Computed values

Crystal	Space group	Case	Functional	Remark	Result
Al12AsP9Sb2	Cm	-	DFT-r2SCAN	-	calculated widest gap near the Fermi level 0.819 eV; calculated gap between filled and empty levels 0.819 eV
SbZr	-	slab model of the (001) surface, about 8 Å thick	DFT-r2SCAN	-	density of states within about 0.2 eV of the Fermi level 0.449 states/eV per atom
BiSbSeTe2	C2/m	-	DFT-HSE06	doubtful: the gap is so narrow that the bands may be crossed or inverted	calculated band gap 0.07 eV
Ag3Sn	P-6m2	-	DFT (LDA)	-	density of states within about 0.4 eV of the Fermi level 0.282 states/eV per atom
hexagonal sodium phosphide	P63/mmc	(0001)-oriented surface, 8.8 Å film	PBE+D3(BJ)	doubtful: it includes the strain energy of another functional's geometry	surface energy 0.51 J/m²
SnGeSSe	R3m	(11-20) surface, 4.0 Å film	DFT (LDA)	-	electron affinity 4.01 eV
CuPt-ordered GaP0.5As0.5	-	neutral phosphorus vacancy defect, 28-atom cell	DFT-PBE	doubtful: the moment doesn't fit the electron count, so bands are partly filled on this k-mesh	net spin moment of the cell 0.730 μB; largest spin moment on one atom 0.128 μB
TiCuAl2	P4/mmm	-	PET-MAD-S 1.6 (machine-learned potential)	-	volume 14.4 Å³ per atom
AlAs3In4PSb	P1	-	DFT-PBEsol	-	volume 27.5 Å³ per atom
MgCu2	R-3m	under -1.5% of biaxial strain in the (111) plane	DFT-PBE	-	density of states within about 0.4 eV of the Fermi level 0.392 states/eV per atom
ordered InP0.5As0.5	R3m	-	PBEsol+D3(BJ)	-	calculated gap between filled and empty levels 0.000 eV
HfSi8Ta3Ti4	Pmm2	-	DFT-PBEsol	doubtful: it includes the strain energy of another functional's geometry	energy of mixing from Ta3Ti5Si8 and Ta3Hf5Si8 in the Pmm2 structure 9.300 meV/atom